Calculated properties

aqueous [In(C2H4NO2)3] (distorted octahedral, singlet, ligand bound by 3 amine N and 3 carboxyl O; ligand, in any protonation state: glycinate) was studied in ωB97M-V/SMD//B3LYP-D4 with no outer waters, where its intrinsic atomic orbital charge on In equals 1.51 e, its mean intrinsic atomic orbital charge per glycinate ligand equals -0.50 e and its intrinsic atomic orbital charge on the most positive H equals 0.348 e.